FeBe3B2 (space group Imm2) | a learned potential, on a structure that the potential relaxed and DFT didn't | mean atomic volume of the structure optimised with a machine-learned potential and not with DFT: 6.90 Å3/atom | MLIP formation energy (MLIP-relaxed structure, no DFT relaxation): -0.165 eV atom⁻¹ | MLIP energy above competing phases (MLIP-relaxed structure, no DFT relaxation): -2 meV atom⁻¹
orthorhombic CdSbAs (space group I2<sub>1</sub>2<sub>1</sub>2<sub>1</sub>) | r2SCAN+rVV10 | density ρ: 6.19 g/cm³ | formation energy with respect to competing phases: 9 meV atom⁻¹ | cohesive energy (E<sub>coh</sub>): 2.48 eV atom⁻¹
triclinic Be<sub>2</sub>GaVO<sub>6</sub> (space group P-1) | r2SCAN | compression modulus: 180 GPa
orthorhombic CaAuAl (space group Pnma) | r2SCAN | width of the hyperbolic energy window: 0.00 eV | chroma in the L*a*b* color space: 5 | CIE L*: 77 | color coordinate a*: 3 | CIE 1976 colour parameter b*: -4 | smallest eigenvalue of the plasma frequency tensor: 3.47 eV